DFT results

ωB97X-D3(BJ) predicts that the SiBr₄ + Al(C₂H₅)₃ → SiBr₃CH₂CH₃ + Al(C₂H₅)₂Br ligand-exchange transition state in the gas phase (singlet path) has a Al-Br distance (forming bond) of 2.49 Å and a Al-Br Mayer bond order (forming bond) of 0.48.